At the r2SCAN+rVV10 level, a freestanding ZrO$_2$ membrane with (100) faces and 8 cation layers, derived from the tetragonal P42/nmc polymorph (both surfaces with 2 × (2 F in place of one O) per 37 Å² cell each, indexed to a 3.6 Å × 3.6 Å × 5.2 Å cell) (remark: not checked against measurements; the k-mesh can miss a band edge) shows an E$_{vac}$ − E$_{CBM}$(bulk) averaged over both faces of 5.24 eV.